Calculated properties

Ba3ZrTi2O9 (No. 99); MACE-MPA-0+D3(BJ) (machine-learned potential); E_f -3.3 eV/atom
AlCu (No. 187), +1% uniaxial strain parallel to [1-100]; PBEsol (remark: without LO-TO splitting); ω_max(Γ) 335 cm⁻¹